* CdMg₂Li₆Si₃Te₁₂(100) [I-4, No. 82]: r²SCAN ionization potential 5.62 eV
* AgCs(100) [Fm-3m, No. 225]: r2SCAN+rVV10 ionization potential 3.58 eV
* Nb₂Ti₂LaLi₃O₁₂(100) [Pn-3, No. 201]: r²SCAN ionization potential 5.86 eV
* Zr₁₃Mg₄O₃₀(120) [P-1, No. 2]: r²SCAN ionization potential 6.75 eV
* MgZn5Be4S10 [Cm], (010) surface: r²SCAN ionization potential 6.43 eV
* GaTlGeSiO₆(001) [I4₁/a, No. 88]: r²SCAN ionization potential 5.44 eV
* Si₂TeS₃(001) [P2₁, No. 4]: r2SCAN+rVV10 ionization potential 5.98 eV
* TaLuCa₂N₄(10-1) [P2/c, No. 13]: r²SCAN ionization potential 3.39 eV
* V₄ZnO₁₁(100) [C2/m, No. 12]: r²SCAN ionization potential 8.53 eV
* SnMg₄BaSb₂(10-14) [R-3m, No. 166]: r²SCAN ionization potential 3.55 eV
* B6TeO12 [R-3], (10-14) surface: r²SCAN ionization potential 7.43 eV
* Th2Ge2NbN7 [P-421m], (100) surface: r²SCAN ionization potential 5.14 eV
* Bi8SiF6 [P422], (101) surface: r²SCAN ionization potential 4.24 eV
* Cs₃P₃O₂F₁₆(1-10) [P-1, No. 2]: r2SCAN+rVV10 ionization potential 6.34 eV
* MgBa₂O₃(010) [C2/c, No. 15]: r²SCAN ionization potential 2.93 eV
* GeSiH₃(20-1) [C2/m, No. 12]: r2SCAN+rVV10 ionization potential 5.59 eV
* Pb2Ta2O7 [Cmc21], (010) surface: r²SCAN ionization potential 6.69 eV
* Ca₂O₂Cl₂(001) [C2/m, No. 12]: r2SCAN+rVV10 ionization potential 7.66 eV
* matlockite-type neodymium oxychloride(001): r²SCAN (remark: 4f levels left out) ionization potential 7.54 eV
* Sn₃La₂Pb₃S₁₂(010) [Pmc2₁, No. 26]: r2SCAN+rVV10 ionization potential 6.40 eV
* fluorite-type radium fluoride(111): r²SCAN ionization potential 7.35 eV
* CuBS₂(112) [P-4m2, No. 115]: r²SCAN ionization potential 5.26 eV
* LiSr2AlBi2H2 [P-4m2], (112) surface: r²SCAN ionization potential 3.81 eV
* Tl3BSe3 [P63/m], (10-10) surface: r²SCAN ionization potential 4.53 eV
* calcite-type iron borate(10-14) [R-3c, No. 167]: r²SCAN ionization potential 7.01 eV
* BiRhTi(110) [F-43m, No. 216]: r²SCAN ionization potential 4.22 eV
* LuGeSe₃(0001) [P-31m, No. 162]: r2SCAN+rVV10 ionization potential 6.48 eV
* Zr₃Ca₂O₈(100) [C2/m, No. 12]: r²SCAN ionization potential 4.63 eV
* Cu₂Y₄O₇(110) [C2/m, No. 12]: r2SCAN+U ionization potential 5.44 eV
* thortveitite-type Sc2Ge2O7 [C2/m], (110) surface: r²SCAN ionization potential 7.68 eV
* Nb₂MgO₄(010) [Pnnm, No. 58]: r²SCAN ionization potential 2.56 eV
* Bi₁₄O₂₆Te₇(100) [Fmm2, No. 42]: r2SCAN+rVV10 ionization potential 3.60 eV